First-principles data

ordered AlP0.5As0.5 (R3m, No. 160), (0001) in-plane biaxial strain of +0.5%
functional: PBE0@PBE
computed band gap: 2.73 eV

Zr2PbCaO6 (P4mm, No. 99)
functional: LAK
computed band gap: 3.53 eV